Compound, Space group, System, Functional, Volume [Å³/atom]
zinc-blende aluminum phosphide, -, biaxially strained by -1.6% in the (111) plane, DFT-PBEsol, 20.1
Ni₂CoFe₃P₃, #38, -, PET-OMat-S (machine-learned potential), 11.0
SnGe5, P3m1, at 1.5 GPa, GFN1-xTB (tight binding), 25.0
Al₈CoY₂, #123, under 15 GPa pressure, rSCAN, 15.7
FePd (iron palladium), #194, biaxially strained by +2% in the (0001) plane, DFT-PBEsol, 13.6
AgCuPd₂, #12, -, PET-OMat-S (machine-learned potential), 15.1
CdMgGeSiO₆, #146, -, DFT-r2SCAN, 10.1
NaAlO₂ (sodium aluminate), #227, -, DFT-PBE, 16.1